## sublimation 1/2 Al2(C2H7N2)2(Me)4(s) → AlC4H13N2(g) (C2H7N2 has SMILES CN(C)[NH-]), molecular crystal, SG P-1, 1 f.u./primitive cell, hypothetical structure modeled on the Ga analog
r2SCAN+rVV10//rev-vdW-DF2 results
remark: the same calculation in rev-vdW-DF2 missed its lab check on differences between like compounds
static sublimation energy without vibrational contributions: 164.7 kJ/mol
Δ_subH at 298 K: 157.3 kJ/mol

## solid In(C14H26N3)(Me)2 (C14H26N3 has SMILES CC(C)(C)NCc1ccc(CNC(C)(C)C)[n-]1), hypothetical P-1 molecular crystal with 2 formula units in the primitive cell, packing taken from the Al analog
r2SCAN-D4//rev-vdW-DF2 results
remark: the same calculation in rev-vdW-DF2 missed its lab check on differences between like compounds; the real compound may be bridged, and far less volatile
static sublimation energy without vibrational contributions: 133.6 kJ/mol
enthalpy of sublimation at 298 K, estimated as the static sublimation energy minus 2RT: 128.7 kJ/mol
static sublimation energy (D4 dispersion term only): 77.6 kJ/mol

## the sublimation 1/2 Sn2(NEt2)2(Me)4Cl2(s) → SnC6ClH16N(g), molecular crystal, space group C2/c, 4 formula units per primitive cell
r2SCAN+rVV10//rev-vdW-DF2 results
remark: the same calculation in rev-vdW-DF2 missed its lab check on differences between like compounds
static sublimation energy without vibrational contributions: 114.8 kJ/mol
enthalpy of sublimation at 298 K, estimated as the static sublimation energy minus 2RT: 109.9 kJ/mol

## sublimation 1/2 Ga2(C5H10N)2H4(s) → GaC5H12N(g) (C5H10N has SMILES C1CC[N-]CC1), P21/c molecular crystal with 2 formula units in the primitive unit cell
r2SCAN+rVV10//rev-vdW-DF2 results
remark: the same calculation in rev-vdW-DF2 missed its lab check on differences between like compounds
static sublimation energy without vibrational contributions: 156.4 kJ/mol
Δ_subH at 298 K: 150.4 kJ/mol

## sublimation Al2(OSiMe3)2H4(s) → Al2(OSiMe3)2H4(g), C2/c molecular crystal with 2 formula units in the primitive unit cell
r2SCAN+rVV10//rev-vdW-DF2 results
remark: the same calculation in rev-vdW-DF2 missed its lab check on differences between like compounds
static sublimation energy without vibrational contributions: 126.4 kJ/mol
enthalpy of sublimation at 298 K, estimated as the static sublimation energy minus 2RT: 121.5 kJ/mol

## solid Ru(C12H27P)2(C3H5O3)2(CO)2 (C12H27P has SMILES CCCCP(CCCC)CCCC, C3H5O3 has SMILES COCC(=O)[O-]), C2/c molecular crystal with 2 formula units in the primitive unit cell
PBE0-D4//rev-vdW-DF2 results
remark: the same calculation in rev-vdW-DF2 missed its lab check on differences between like compounds
static sublimation energy without vibrational contributions: 187.5 kJ/mol
enthalpy of sublimation at 298 K, estimated as the static sublimation energy minus 2RT: 182.5 kJ/mol
static sublimation energy (D4 dispersion term only): 198.4 kJ/mol

## solid Si2H6O (SMILES [SiH3]O[SiH3]), crystallizing as discrete molecules in P212121, with Z = 4 for the primitive cell
r2SCAN+rVV10//rev-vdW-DF2 results
remark: the same calculation in rev-vdW-DF2 missed its lab check on differences between like compounds
static sublimation energy without vibrational contributions: 45.1 kJ/mol
Δ_subH at 298 K: 39.3 kJ/mol

## solid Sn(C10H18P2) (C10H18P2 has SMILES CC(C)(C)C1=PC(C(C)(C)C)=P1), C2/c molecular crystal with 2 formula units in the primitive unit cell
PBE0-D4//rev-vdW-DF2 results
remark: the same calculation in rev-vdW-DF2 missed its lab check on differences between like compounds
static sublimation energy without vibrational contributions: 100.6 kJ/mol
Δ_subH at 298 K: 97.5 kJ/mol
static sublimation energy (D4 dispersion term only): 112.4 kJ/mol

## solid Zr(C9H19O4Si2)2(OSiMe3)2 (C9H19O4Si2 has SMILES C[Si](C)(C)OC(=O)C=C([O-])O[Si](C)(C)C), C2/c molecular crystal with 2 formula units in the primitive unit cell
r2SCAN+rVV10//rev-vdW-DF2 results
remark: the same calculation in rev-vdW-DF2 missed its lab check on differences between like compounds; the volume may be wrong, to judge by measurements
static sublimation energy without vibrational contributions: 161.5 kJ/mol
Δ_subH at 298 K: 156.8 kJ/mol

## sublimation Zn4(dmae)4(Me)4(s) → Zn4(dmae)4(Me)4(g), P42/n molecular crystal with 2 formula units in the primitive unit cell
PBE0-D4//rev-vdW-DF2 results
remark: the same calculation in rev-vdW-DF2 missed its lab check on differences between like compounds
static sublimation energy without vibrational contributions: 132.4 kJ/mol
Δ_subH at 298 K: 129.7 kJ/mol
static sublimation energy (D4 dispersion term only): 141.6 kJ/mol

## solid Zn(hmds)2, P21/c molecular crystal with 4 formula units in the primitive unit cell
rev-vdW-DF2 results
remark: this method missed its lab check on differences between like compounds; this functional's sublimation energies depend on the pseudopotentials
static sublimation energy without vibrational contributions: 116.8 kJ/mol
Δ_subH at 298 K: 112.3 kJ/mol
cohesive energy of the crystal relative to unrelaxed molecules: 121.9 kJ/mol
intramolecular energy change on going from the crystal conformation to the relaxed gas-phase conformation: -5.2 kJ/mol

## the sublimation 1/2 Ti2(C3H9NSi)2(C5H4Me)2Cl2(s) → TiC9ClH16NSi(g) (C3H9NSi has SMILES C[Si](C)(C)[N-2]), molecular crystal, space group P-421c, 4 formula units per primitive cell
rev-vdW-DF2 results
remark: this method missed its lab check on differences between like compounds; this functional's sublimation energies depend on the pseudopotentials
static sublimation energy without vibrational contributions: 271.0 kJ/mol
enthalpy of sublimation at 298 K, estimated as the static sublimation energy minus 2RT: 266.0 kJ/mol